First-principles data

GGA-PBEsol run on La2BiO2 (space group I4/mmm), Na substituting for La, 1 in 10 finished: energy of substitution = 4.0 eV
r²SCAN run on (10-10)-oriented TiNb2Mo4Al surface (space group R-3m), 6.5 Å thin film finished: surface energy per unit area = 2.7 J/m²
HSE12 run on (101)-oriented Mg4Pd5Cu surface (space group P4/mmm), 12.3 Å thin film finished: mean density of states in a window of roughly ±0.2 eV centred on EF = 0.227 states/eV per atom
GGA-PBEsol run on Y2Ni8InSnAl4 (space group C2/m) (remark: doubtful: the k-mesh, or the interpolation on it, may be too coarse) finished: lattice constant b = 4.062 Å, c-axis length = 7.064 Å
HISS run on (100)-oriented Ba6Au2Al surface (space group Fmmm), 8.5 Å thin film finished: mean density of states in a window of roughly ±0.2 eV centred on EF = 0.820 states/eV per atom
DFT-LDA run on ZrSHCl (space group R3m), sheet, 2 layers finished: me* = 2.90 mₑ
TASK run on Zr3Ti3SiAs2 (space group P-62m) finished: mean density of states in a window of roughly ±0.2 eV centred on EF = 0.322 states/eV per atom
GGA-PBEsol run on Hf2WIrO8 (space group Cmm2), neutral W-on-Hf antisite (site 1 of 2), 24-atom cell finished: mean density of states in a window of roughly ±0.4 eV centred on EF = 0.343 states/eV per atom
SOGGA11 run on Mn7FeAl8 (space group Cmmm), intermediate pair finished: mean density of states in a window of roughly ±0.4 eV centred on EF = 0.919 states/eV per atom, electron spin polarization in an energy window around EF = -63.50 %, M_tot per cell = 26.2 Bohr magnetons, max. atomic spin moment ms = 1.881 Bohr magnetons
GGA-PBEsol run on post-perovskite MgGeO3 (space group Cmcm), silver dopant on a magnesium site (AgMg), 1 out of 6 finished: M_tot per cell = 1 Bohr magnetons, max. atomic spin moment ms = 0.411 Bohr magnetons
r²SCAN run on HfZrTi4N6 (space group P3m1), neutral nitrogen vacancy (VN) (site 5 of 6), 48-atom cell, chemical potentials of the pure elements finished: E_form = 3.0 eV
SevenNet-0 (machine-learned potential) run on Pt5Sn (space group C2/m), neutral boron at an interstitial site (B_i), 36-atom simulation cell, Pt-rich chemical potentials finished: E_form = -0.5 eV
r²SCAN run on SnGe6Si (space group Amm2), neutral Ge vacancy (site 1 of 4), 32-atom cell, from the pure elements finished: E_form = 2.2 eV
PBEsol+SOC run on La3Mn2N5 (space group Immm) (remark: not the ground state) finished: net magnetization = 0.4 Bohr magnetons per atom
rev-vdW-DF2 run on TiMoTe4 (space group P-3m1), arsenic dopant on a tellurium site (AsTe) (site 1 of 4), 1 out of 24 finished: mean density of states in a window of roughly ±0.4 eV centred on EF = 0.428 states/eV per atom
GGA-PBEsol run on CaPd2Sn (space group Pmmn) finished: lowest optical-branch frequency at the BZ center (negative for an imaginary mode) = 73.40 1/cm